Computed values

Formula & Space group & System & Theory & Remark & Result \\
\hline
AuCa2Mg(110) surface & P4/mmm, #123 & 10.2 Å thick film & DFT (r2SCAN) & doubtful & density of states within about 0.2 eV of the Fermi energy 0.804 states/eV per atom \\
Fe6CoPd5 & Immm & (001) surface, 5.6 Å film & DFT (r2SCAN) & - & density of states within about 0.2 eV of the Fermi energy 0.735 states/eV per atom; near-EF spin polarization -66.07 %; maximum spin magnetic moment on a single atom 3.338 μ_B \\
BaMg2Sn2(100) surface & P4/nmm, #129 & 9.7 Å thick film & DFT (PBEsol) & - & density of states within about 0.2 eV of the Fermi energy 0.297 states/eV per atom \\
diiron silicide & P-62m, #189 & - & DFT (PBEsol) & - & density of states within about 0.2 eV of the Fermi energy 0.668 states/eV per atom; near-EF spin polarization -52.97 %; maximum spin magnetic moment on a single atom 2.206 μ_B \\
Sc8Ta & I4/mmm, #139 & - & DFT (PBEsol) & - & density of states within about 0.2 eV of the Fermi energy 1.450 states/eV per atom; VRH shear modulus G 28.24 GPa; Young's modulus (Voigt–Reuss–Hill average) 73.66 GPa; C11 109.3 GPa; C12 25.32 GPa; C13 53.02 GPa \\
Ca3FeN3(001) surface & Cmcm, #63 & 12.4 Å thick film & DFT (PBEsol) & - & density of states within about 0.2 eV of the Fermi energy 0.399 states/eV per atom; near-EF spin polarization 8.93 %; maximum spin magnetic moment on a single atom 1.590 μ_B \\
Au4Fe & - & (101)-oriented film, ~8 Å thick ({551} of the parent cubic lattice), outermost Au replaced by Hg & DFT (r2SCAN) & - & density of states within about 0.2 eV of the Fermi energy 0.452 states/eV per atom; near-EF spin polarization -33.19 %; maximum spin magnetic moment on a single atom 3.189 μ_B \\
ScPtGe & Pnma & (001) surface, 14.8 Å film & DFT-LDA & doubtful & density of states within about 0.2 eV of the Fermi energy 0.512 states/eV per atom \\
Al2NbRhRu2(110) surface & P4mm, #99 & 6.5 Å thick film & hybrid DFT (HSE06) & - & density of states within about 0.2 eV of the Fermi energy 0.481 states/eV per atom \\
Ag2Nb3 & I4/mmm, #139 & - & HISS & - & density of states within about 0.2 eV of the Fermi energy 0.509 states/eV per atom \\
Ba3O & Cmme & - & DFT (PBEsol) & - & density of states within about 0.2 eV of the Fermi energy 1.216 states/eV per atom \\
Au3Mg2SnSr3(010) surface & Amm2, #38 & 6.7 Å thick film & hybrid DFT (HSE06) & - & density of states within about 0.2 eV of the Fermi energy 0.475 states/eV per atom \\